{"formula": "gallium nitride", "case": "substitutional Sb on the N site (SbN), charge +2, spin 1, about C1 symmetry, nucleus: Ga with 3 N at 1.91 to 1.92 Å and 1 Sb at 2.44 Å, 2.44 Å from the atom with the most spin", "xc": "r2SCAN on HSE06 geometries", "remark": "the ground state is unsure; the isotropic part lacks core polarization; in a test radical the isotropic part was over 25% off the all-electron value", "⁶⁹Ga isotropic hyperfine coupling [MHz]": -38.4, "⁶⁹Ga anisotropic hyperfine parameter b (A∥ = a + 2b) [MHz]": 1.82}
{"formula": "β-Ga2O3", "sg": "C2/m", "case": "vacancy of O, charge +1, spin 1/2, on the O site with 3 Ga at a mean 1.91 Å, about Cs symmetry, nucleus: Ga with 3 O at 1.84 to 1.87 Å, with the most spin", "xc": "r2SCAN on HSE06 geometries", "remark": "this charge is never the stable one; the isotropic part lacks core polarization; in a test radical the isotropic part was over 25% off the all-electron value", "⁶⁹Ga isotropic hyperfine coupling [MHz]": 2123, "⁶⁹Ga anisotropic hyperfine parameter b (A∥ = a + 2b) [MHz]": 71.8}
{"formula": "IGZO", "sg": "P2/m, No. 10", "case": "N in an interstitial position (N_i), Ga and Zn ordered in rows, charge +2, spin 1/2, about Cs symmetry, nucleus: Ga with 5 O at 1.83 to 2.09 Å, 2.47 Å from the atom with the most spin", "xc": "PBEsol on HSE06 geometries", "remark": "the isotropic part lacks core polarization", "⁶⁹Ga isotropic hyperfine coupling [MHz]": -21.6, "⁶⁹Ga anisotropic hyperfine parameter b (A∥ = a + 2b) [MHz]": -0.69}
{"formula": "gallium phosphide", "case": "P-site vacancy (VP), charge 0, spin 1/2, about Cs symmetry, nucleus: Ga with 4 P at 2.36 to 2.37 Å, 3.92 Å from the atom with the most spin, mean of 2 alike", "xc": "r2SCAN on HSE06 geometries", "remark": "this charge is never the stable one; the isotropic part lacks core polarization; in a test radical the isotropic part was over 25% off the all-electron value", "⁶⁹Ga isotropic hyperfine coupling [MHz]": 58.7, "⁶⁹Ga anisotropic hyperfine parameter b (A∥ = a + 2b) [MHz]": 3.64}
{"formula": "silicon", "case": "Zn–Ga complex (ZnSi–GaSi), charge 0, spin 1/2, about Cs symmetry, nucleus: Ga with 3 Si at 2.36 to 2.38 Å, part of the defect, 4.12 Å from the atom with the most spin", "xc": "r2SCAN on HSE06 geometries", "remark": "probably depends on the cell's size; the isotropic part lacks core polarization; in a test radical the isotropic part was over 25% off the all-electron value", "⁶⁹Ga isotropic hyperfine coupling [MHz]": -11.0, "⁶⁹Ga anisotropic hyperfine parameter b (A∥ = a + 2b) [MHz]": 6.61}
{"formula": "gallium arsenide", "case": "C in an interstitial position (C_i), charge 0, spin 1, about Cs symmetry, nucleus: Ga with 4 As at 2.41 to 2.44 Å, 3.52 Å from the atom with the most spin, mean of 2 alike", "xc": "r2SCAN on HSE06 geometries", "remark": "the isotropic part lacks core polarization; in a test radical the isotropic part was over 25% off the all-electron value", "⁶⁹Ga isotropic hyperfine coupling [MHz]": 70.8, "⁶⁹Ga anisotropic hyperfine parameter b (A∥ = a + 2b) [MHz]": 5.91}